Computed values

Mg3BeSe4 (I-42m) | r2SCAN+rVV10 | heat of formation: -1.29 eV per atom
V₄NaO₈ (Cm, no. 8) | DFT-r2SCAN | heat of formation: -2.57 eV per atom
ZnMg₂S₃ (Cc, no. 9) | r2SCAN+rVV10 | heat of formation: -1.41 eV per atom
GaInS₃ (Cmc2₁, no. 36) | optB86b-vdW | heat of formation: -0.66 eV per atom